| compound | space group | method | result |
|---|---|---|---|
| orthorhombic Mg3CoO4 | Cmmm, orthorhombic | r2SCAN+U | V_zz(Co) 10.3 ×10²¹ V/m²; Co-site field-gradient asymmetry parameter 0.39; Co quadrupolar coupling magnitude 105 MHz; position of the highest-frequency peak in the cobalt NQR spectrum 22.1 MHz |
| trigonal Bi4AuTe7 | P-3m1, trigonal | r2SCAN+rVV10 | d_NN(Au–Te) 2.92 Å; d_NN(Bi–Te) 3.05 Å |
| CoTcCl6 | C2/m | r2SCAN+U+rVV10 | hole effective mass along the b axis 4.6 m_0; m* of holes at 17° from the c-axis 4.6 m_0; effective hole mass along a direction tilted 17° from the normal to the b–c plane 5.8 m_0 |
| tetragonal CaLa2Pt4Ge3 | P-4m2, tetragonal | r²SCAN | Ca 3d partial density of states at the Fermi level per eV per Ca atom 0.24; La 5d partial density of states at the Fermi level per eV per La atom 0.69; La 4f partial density of states at the Fermi level per eV per La atom 0.11; Pt 5d partial density of states at the Fermi level per eV per Pt atom 0.31; Ge 4s partial density of states at the Fermi level per eV per Ge atom 0.046; Ge 4p partial density of states at the Fermi level per eV per Ge atom 0.51 |